{"formula": "Ru(0001) surface covered by a quarter monolayer of oxygen on hcp sites in a (2×2) pattern", "case": "HfCl4 adsorbed on a full inhibitor layer of (dimethylamino)trimethylsilane (bound by SiMe3(NMe2) → SiC3H9* + C2H6N*; 1.1 per nm²), less one molecule per cell,, 1.76 nm² cell", "xc": "transition-state theory on optB88-vdW//r²SCAN+rVV10", "remark": "not checked against measurements; with estimated vibrations", "Ea(molecular desorption, 250 °C) in the Arrhenius rate law [eV]": 2.53, "base-10 logarithm of the rate constant for desorption of the intact molecule in s⁻¹ at 150 °C": -12.9, "base-10 logarithm of the rate constant for desorption of the intact molecule in s⁻¹ at 250 °C": -7.1, "base-10 logarithm of the rate constant for desorption of the intact molecule in s⁻¹ at 350 °C": -3.2}